Simulation summary

1. Pd$_3$Ti (100) (space group I4/mmm, no. 139), 3.9 Å film: r²SCAN mean distance to the nearest neighbour 2.565 Å, distance between the film's outermost nuclei 2.323 Å, shortest distance between two atoms 2.531 Å
2. Mg$_2$Si (space group P$\bar{6}$2m, no. 189), neutral magnesium on the silicon site (Mg$_{\mathrm{Si}}$) (site 1 of 2), 54-atom cell: MS-PBEl density of states within about 0.4 eV of the Fermi level 0.244 states/eV per atom
3. NiPTa (100) (space group Pnma, no. 62), 12.1 Å film: r²SCAN mean distance to the nearest neighbour 2.349 Å, distance between the film's outermost nuclei 11.67 Å, shortest distance between two atoms 2.171 Å
4. Al$_{15}$As$_4$P$_{12}$Si (space group Imm2, no. 44): SCAN+rVV10 (remark: doubtful) largest spin moment on one atom 0.050 μB
5. Bi$_3$In$_3$Ni$_4$ (space group Pm, no. 6), manganese on the nickel site (Mn$_{\mathrm{Ni}}$) (site 3 of 4), 25% Mn: PBEsol+DMFT largest lasting moment of a d shell in the paramagnet 3.259 μB, largest instantaneous moment of a d shell 3.447 μB
6. CuO$_6$Ta$_2$ (space group Imm2, no. 44): HSE formation energy -2.4 eV/atom
7. Zr6InAl (space group Pm-3), Ge substituting for Al, 1 in 4: r²SCAN density of states within about 0.4 eV of the Fermi level 1.079 states/eV per atom
8. HgSe$_2$TeZn$_2$ (space group P3m1, no. 156): MACE-MPA-0 (machine-learned potential) lowest optical phonon at the zone centre (negative if imaginary) 24.31 cm⁻¹